Calculated properties

MgPt(CN)6 (space group Fm-3m) by r2SCAN+rVV10 → ΔH_f 0.10 eV per atom
Ti3Cu (space group P4/mmm) by DFT (PBE) → ΔH_f -0.07 eV per atom
Bi2I3Cl3 (space group F222) by r2SCAN+rVV10 → ΔH_f -0.84 eV per atom
Li4VI6F (space group Cm) by r2SCAN+U+rVV10 → ΔH_f -1.34 eV per atom
LiOsWO6 (space group P-31c) by DFT (r2SCAN) → ΔH_f -1.84 eV per atom
Ni2SbTe3 (space group P21) by r2SCAN+rVV10 → ΔH_f -0.20 eV per atom
SnGe2Si (space group I-42d) by DFT (r2SCAN) → ΔH_f 0.04 eV per atom
Ca3MgCo2Ni6 (space group Pm) by DFT (PBE) → ΔH_f -0.11 eV per atom
NaOH (space group Pnma) by DFT (PBE) → ΔH_f -1.30 eV per atom [lab value: NaOH (rhombic, Cmcm): formation enthalpy -425 kJ/mol (298 K)]
Pb2Mn3O8 (space group C2/m) by r2SCAN+U → ΔH_f -1.73 eV per atom
LaMgRh3Si (space group P-6m2) by DFT (r2SCAN) → ΔH_f -0.76 eV per atom
La2CdPtO6 (space group P21/c) by r2SCAN+rVV10 → ΔH_f -2.43 eV per atom
HgF2 (space group P-6m2) by DFT (r2SCAN) → ΔH_f -1.47 eV per atom [lab value: HgF2 (cubic, Fm-3m): formation enthalpy -422.6 kJ/mol (298 K)]
SrRuO4 (space group Cmc21) by DFT (r2SCAN) → ΔH_f -1.77 eV per atom
SrCd4O5 (space group I4/m) by hybrid DFT (HSE06) → ΔH_f -1.38 eV per atom
MnB4O7 (space group R-3) by r2SCAN+U → ΔH_f -2.56 eV per atom